Simulation summary

- C3 Ta2 V1 (space group I4/mmm, #139): LDA (remark: doubtful: it includes the strain energy of another functional's geometry) formation energy -0.64 eV/atom
- RuIr (space group R-3m), (11-20) surface, 6.7 Å film: PBEsol mean distance to the nearest neighbour 2.566 Å, distance between the film's outermost nuclei 5.107 Å, shortest distance between two atoms 2.547 Å
- Ag1 Al1 Cu1(11-20) (space group P3m1, #156), 5.6 Å thick film: RPBE work function 3.93 eV
- Al10 Mo1 W1 (space group P312, #149), neutral Al vacancy (site 3 of 5), 36-atom cell, μi = μi(pure element): r²SCAN formation energy 2.11 eV
- fluorite-type PtSn2(111), 7.6 Å thick film: PBE work function 4.24 eV
- InGaAl2Sb4 (space group Cm), (010) surface, 11.0 Å film: rSCAN (remark: doubtful: it includes the strain energy of another functional's geometry) surface energy 0.55 J/m2
- Al4 As1 P3(11-20) (space group R3m, #160), 3.9 Å thick film: HSE06+D3(BJ) electron affinity 3.48 eV
- Al1 Ga1 P2 (space group R3m, #160), neutral antisite Al on the Ga sublattice, 28-atom cell, μi = μi(pure element): SevenNet-0 (machine-learned potential) formation energy -0.46 eV
- Au2 Ti1 (space group I4/mmm, #139): r²SCAN calculated band gap 0.00 eV
- Sc2 Se3(010) (space group Pnma, #62), 7.6 Å thick film: PBE mean distance to the nearest neighbour 2.637 Å, distance between the film's outermost nuclei 7.027 Å, shortest distance between two atoms 2.603 Å
- InGaAl2P3As (space group Pmm2): GFN1-xTB (tight binding) bulk modulus 69 GPa
- Al1 In1 O3(11-20) (space group R3m, #160), 4.9 Å thick film: WC electron affinity 4.95 eV
- A15 Nb3Sn (space group Pm-3n, #223), neutral N in an interstitial position, 32-atom host supercell, Sn-rich regime: PBE formation energy -0.93 eV
- Ga3 N1 P2 (space group Cc, #9): PET-MAD-S 1.6 (machine-learned potential) volume 16.8 Å³/atom
- La2 Lu1 O6 Sc1 (space group R3, #146): r²SCAN electron effective mass 0.72 m_e
- rutile GeO2(001) (space group P42/mnm, #136), 11.6 Å thick film: rigid-ion Morse (force field) surface energy 2.53 J/m2
- Bi1 Sb1(11-20) (space group R3m, #160), 6.7 Å thick film: PBE (remark: doubtful: it includes the strain energy of another functional's geometry) surface energy 0.44 J/m2
- ferroelectric orthorhombic HfO2(100), 5.2 Å thick film: LDA ionization potential 7.60 eV
- RuAs4 (space group P21/c), (010) surface, 10.2 Å film: r2SCAN+rVV10 ionization potential 4.98 eV
- Ge1 O6 Si2 (space group C2, #5), B at the Si position, 25% B-doped: PBEsol net spin moment of the cell 1 μB, largest spin moment on one atom 0.182 μB
- In1 N4 Sc2 Y1(100) (space group I4/mmm, #139), 9.3 Å thick film: PBEsol electron affinity 2.82 eV
- 1T-PtSe2, atomically thin sheet, 1-layer slab: PBE+D3(BJ) cleavage energy 0.66 J/m2
- cubic ZrC(001), 9.4 Å thick film: optB88-vdW density of states within about 0.2 eV of the Fermi level 0.180 states/eV per atom
- calcite-type ScBO3, Sn at the Sc position, 12.5% Sn-doped: LDA calculated widest gap near the Fermi level 2.461 eV, calculated gap between filled and empty levels 0.000 eV